Simulation summary

| Formula | Symmetry | Method | Remark | Result |
|---|---|---|---|---|
| TaFeGe | P$\bar{6}$2m, No. 189 | DFT (r2SCAN) | metallic, and in good metals electrons carry most of the heat | B/G 2.04; longitudinal sound velocity v$_L$ 5.14 km s⁻¹; shear-wave speed c$_s$ 2.80 km s⁻¹; average sound velocity 3.12 km s⁻¹; θ$_D$ 382 K; minimum lattice thermal conductivity κ$_{min}$ 1.0 W m-1 K-1 |
| Ag2OsBr6 | R-3 | r2SCAN+rVV10 | - | n(Ag 4d) per atom summed over filled states 9.9; occupied Ag 4d band center relative to the valence band maximum -2.56 eV; n(Os 5d) per atom summed over filled states 6.3; occupied Os 5d band center relative to the valence band maximum -3.12 eV; n(Br 4p) per atom summed over filled states 5.3; occupied Br 4p band center relative to the valence band maximum -3.11 eV |
| CaZn$_2$Al$_2$ | I4/mmm, No. 139 | DFT (r2SCAN) | - | bare intraband plasma frequency ħω_p 6.37 eV; minimum unscreened ħω_p over polarizations 6.00 eV; lowest volume plasmon energy E$_p$ 13.10 eV; solar absorptance of an opaque sample 37 %; luminous transmittance of a 10 nm thick film 18 %; bandwidth of hyperbolic dispersion 0.00 eV |
| CeTiO$_4$ | P2/c, No. 13 | DFT (r2SCAN) | - | splitting of the top two valence bands 0.22 eV |
| Zr$_4$C$_3$Sb | P6$_3$/mmc, No. 194 | DFT (r2SCAN) | - | imaginary dielectric function ε$_2$ (interband only) at 3 eV 12; imaginary dielectric function ε$_2$ (interband only) at 5 eV 8.6 |
| Mn$_2$CoRh | Imm2, No. 44 | DFT (r2SCAN) | - | Drude plasma frequency 3.15 eV; RMS Fermi velocity 3.03 ×10⁵ m/s; λ × ρ$_0$ 15.9 ×10⁻¹⁶ Ω m²; lowest plasma frequency ω$_p$ 2.02 eV; ω$_p$,max 3.84 eV; resistivity scaling figure of merit ρλ for the best axis 11.9 ×10⁻¹⁶ Ω m² |
| yttrium heptatantalate (YTa$_7$O$_{19}$) | P$\bar{6}$c2, No. 188 | DFT (r2SCAN) | - | mean Bader charge on yttrium atoms 2.34 e; mean Bader charge on tantalum atoms 3.08 e; mean Bader charge on oxygen atoms -1.26 e |
| K$_2$CdFeO$_4$ | I$\bar{4}$, No. 82 | r2SCAN+U | - | m* of holes parallel to the (001) plane 4.3 mₑ; hole effective mass along the c axis 22 mₑ |
| Zr6TaIn5 | Cmmm | DFT (r2SCAN) | - | N_4d(E$_F$) of Zr in states/(eV·Zr atom) 0.86; N_5d(E$_F$) of Ta in states/(eV·Ta atom) 0.70; N_5s(E$_F$) of In in states/(eV·In atom) 0.021; N_5p(E$_F$) of In in states/(eV·In atom) 0.21 |
| PrOsPO | P4/nmm, No. 129 | DFT (r2SCAN) | - | stiffness coefficient c$_{11}$ 252 GPa; stiffness coefficient c$_{12}$ 104 GPa; stiffness coefficient c$_{13}$ 77.5 GPa; stiffness coefficient c$_{33}$ 144 GPa; stiffness coefficient c$_{44}$ 35.8 GPa; stiffness coefficient c$_{66}$ 110 GPa |
| Ba2Mg5Sn3 | Ibam | DFT (r2SCAN) | - | mean Bader charge on barium atoms 1.22 e; mean Bader charge on magnesium atoms 0.95 e; mean Bader charge on tin atoms -2.40 e |
| Na$_2$CaHfO$_4$ | P2/m, No. 10 | DFT (r2SCAN) | - | conduction-band density-of-states effective mass 1.3 mₑ; effective density of states for electrons at T = 300 K 3.9e+19 cm^-3; energy offset of the second conduction band from the first 0.54 eV; hole mass 1.6 mₑ; DOS effective mass m*$_{DOS}$ (holes) 2.6 mₑ; effective density of states in the valence band at 300 K 1.1e+20 cm^-3 |
| VPd$_9$In$_2$ | P4/mmm, No. 123 | DFT (r2SCAN) | - | shear elastic modulus 56.7 GPa; Young's modulus 153 GPa; Poisson's ratio 0.35; mass per unit volume 11.1 g cm⁻³; inverse volume compressibility 165 GPa; elastic anisotropy (universal index) 1.2 |
| BaSm$_2$NiO$_5$ | Immm, No. 71 | r2SCAN+U | - | principal EFG component V$_{zz}$ at the Ba site -10.0 ×10²¹ V/m²; EFG asymmetry (Ba) 0.95; unsigned quadrupole coupling constant (QCC) of Ba 57.1 MHz; highest zero-field quadrupole resonance frequency of the Ba nuclei 32.6 MHz; principal EFG component V$_{zz}$ at the Ni site -12.5 ×10²¹ V/m²; EFG asymmetry (Ni) 0.05 |
| MnCrTe4 | P2/m | r2SCAN+rVV10 | - | formation enthalpy -0.41 eV/atom |
| TlBa2Cr2F11 | I4/mmm | r2SCAN+U | - | conduction-band density-of-states effective mass 7.8 mₑ; effective density of states for electrons at T = 300 K 5.5e+20 cm^-3; splitting between the lowest CB and the next like-spin CB 0.03 eV; hole mass 44 mₑ; DOS effective mass m*$_{DOS}$ (holes) 22 mₑ; effective density of states in the valence band at 300 K 2.6e+21 cm^-3 |
| BaLaF5 | C2/c | DFT (r2SCAN) | - | bulk modulus B 65 GPa |
| Mo$_2$RhIr | Pmm2, No. 25 | DFT (r2SCAN) | - | shear elastic modulus 161 GPa; Young's modulus 412 GPa; Poisson's ratio 0.28; mass per unit volume 13.8 g cm⁻³; inverse volume compressibility 309 GPa; elastic anisotropy (universal index) 0.17 |
| HgZrI$_2$ | R3m, No. 160 | r2SCAN+rVV10 | - | first-neighbor distance r(Zr–I) 2.92 Å; first-neighbor distance r(Hg–I) 3.71 Å |
| Rb$_4$K$_2$Be$_2$O$_5$ | C2/m, No. 12 | DFT (r2SCAN) | - | hole mass 3° off the ab-plane normal 9.9 mₑ; hole effective mass along the b axis 11 mₑ; hole mass 3° off the a-axis 15 mₑ |
| Ta3W5 | Im-3m | DFT (r2SCAN) | - | bulk modulus B 276 GPa |
| Rb2Ni(H2P2O7)2·2H2O | P-1 | r2SCAN+U | - | stiffness coefficient c$_{45}$ 0.8 GPa; stiffness coefficient c$_{46}$ 1.1 GPa; stiffness coefficient c$_{56}$ 1.6 GPa |
| CrNiIr2 | Pmmm | DFT (r2SCAN) | - | V/N 12.9 Å3/atom |
| germanium selenide (GeSe) | I4/m, No. 87 | r2SCAN+rVV10 | - | principal EFG component V$_{zz}$ at the Ge site -7.97 ×10²¹ V/m²; EFG asymmetry (Ge) 0.59; unsigned quadrupole coupling constant (QCC) of Ge 37.8 MHz; highest zero-field quadrupole resonance frequency of the Ge nuclei 6.11 MHz; principal EFG component V$_{zz}$ at the Se site -8.58 ×10²¹ V/m²; EFG asymmetry (Se) 0.22 |